{"compound": "TiRh3", "space_group": "Pm-3m", "method": "HSE06", "calculated band gap Eg [eV]": 0.00, "experimental value": "band gap 0 eV (a metal, no gap)"}
{"compound": "TaMoGa", "space_group": "I4mm", "method": "LDA", "calculated band gap Eg [eV]": 0.00}